Simulation summary

bare Ru(0001) versus α-cristobalite SiO2(101) with 4.9 Cl per nm², initial uptake of tricarbonyl(trimethylenemethane)ruthenium after the inhibitor aniline (100 Pa; a full layer wherever it stays), precursor at 10 Pa | transition-state theory on rev-vdW-DF2//r2SCAN+rVV10 (no better than guessing on published processes) (remark: this method missed its lab check on sticking probabilities; first steps on ideal surfaces, not a film's selectivity; this approach missed its lab check on selectivity; uptake on Ru(0001) may be too high) | log10 of the uptake rate on Ru(0001) over that on chlorinated cristobalite (150 °C) 21.4 | log10 of the uptake rate on Ru(0001) over that on chlorinated cristobalite (250 °C) 17.9 | log10 of the uptake rate on Ru(0001) over that on chlorinated cristobalite (350 °C) 15.5